Within TASK, a regular As-As bond near the Al2O3/As-terminated GaAs(001) interface (1.0 Å into the GaAs from interface 1, the upper As-terminated (001) face of GaAs against Al2O3) (remark: one site in one model; shallow levels aren't counted) is found to have a stable charge state q at E_F = E_V (GaAs) of 0.00 e and a most stable defect charge when the Fermi energy is at the bottom of the GaAs conduction band of -1 e.